First-principles data

Compound; Symmetry; Theory; Result
ZrNiBa2S5; Cmc21; r2SCAN+rVV10; "shear modulus of elasticity 24.6 GPa; tensile modulus 63.4 GPa; Poisson's ratio ν 0.29; calculated density 4.42 g/cm³; bulk modulus 48.2 GPa; A_U 1.1"
Cu2CeLiP2; P-3m1; r2SCAN meta-GGA; calculated density 5.89 g/cm³
Sc8GeAs3Te4; R-3m; r2SCAN meta-GGA; g(E_F) 0.42 per eV per atom
PuAgFrS3; Cmcm; r2SCAN+rVV10; volume per atom 27.7 Å3/atom
CaCu2GaS4; I-42m; r2SCAN meta-GGA; "Cu 3d orbital occupancy per atom 9.6; barycentre of the filled part of the Cu 3d band referenced to the Fermi energy -2.43 eV; Ga 4s orbital occupancy per atom 1.0; barycentre of the filled part of the Ga 4s band referenced to the Fermi energy -8.65 eV; Ga 4p orbital occupancy per atom 1.8; S 3p orbital occupancy per atom 4.9"
Co2PbF8; I-42m; HSE06 hybrid DFT; calculated bandgap energy 2.96 eV
RuScLaO6; P312; r2SCAN meta-GGA; "mean Bader effective charge Q_B of La 2.28 e; mean Bader effective charge Q_B of Sc 2.09 e; mean Bader effective charge Q_B of Ru 2.27 e; mean Bader effective charge Q_B of O -1.11 e"
PtMg8Si2; C2/m; r2SCAN meta-GGA; volume per atom 19.3 Å3/atom